Computed values

According to rev-vdW-DF2, the band of the antisymmetric Si-H stretch of SiH2 bonded to Ge and Si (one mode per cell) at the reacting site after the step Si2H6(g) → Si2H5* + H* (at neighbouring atoms of two dimers in one row (bare Si and bare Ge)) on clean Si(001)-2×1 (2.4 nm² cell) (remark: the product may have lower forms) has an average length of the stretching bonds of 1.498 Å.
At the PBEsol level, the band of the Hf-O stretch of OH bonded to Hf (mixed with the motion of the slab's own bonds; the highest in wavenumber of 3 such; one mode per cell) at the reacting site before the step Hf-O-H* + ZrCl4 → Hf-O-ZrCl3* + HCl (earlier: HfCl4 binds at O-H and loses Cl as HCl, then H2O replaces the grafted group's Cl with OH, releasing HCl (three times)) on α-cristobalite SiO2(101) surface with 4.9 single silanol groups per nm² (supercell cross-section 1.6 nm²) shows an average length of the stretching bonds of 1.914 Å.